Au2Ag12In5, (100) film, about 13 Å thick (on the ordered crystal's own axes), with Pd for the outermost In; r²SCAN; work function φ: 4.40 eV
Mn3Fe (P63/mmc), (10-11) surface, 11.5 Å film; optB86b-vdW; work function φ: 4.73 eV